{"formula": "CoAlV2O8", "sg": "No. 12", "case": "spin-unpolarized", "xc": "r2SCAN", "formation energy [eV per atom]": -2.37}
{"formula": "CaTa2O6", "sg": "P-31m", "xc": "HSE06", "formation energy [eV per atom]": -3.09}
{"formula": "Re2BeAl", "sg": "No. 99", "xc": "r2SCAN", "formation energy [eV per atom]": -0.27}
{"formula": "LiYSe2", "sg": "No. 166", "xc": "r²SCAN+rVV10", "formation energy [eV per atom]": -1.97}
{"formula": "Na2MgSnTe4", "sg": "No. 31", "xc": "r²SCAN+rVV10", "formation energy [eV per atom]": -0.72}
{"formula": "Mg2InGa", "sg": "No. 225", "xc": "r2SCAN", "formation energy [eV per atom]": -0.09}
{"formula": "Hg2CdBrF5", "sg": "No. 156", "xc": "r²SCAN+D4", "formation energy [eV per atom]": -1.69}
{"formula": "CsLuO2", "sg": "P3121", "xc": "r2SCAN", "formation energy [eV per atom]": -2.77}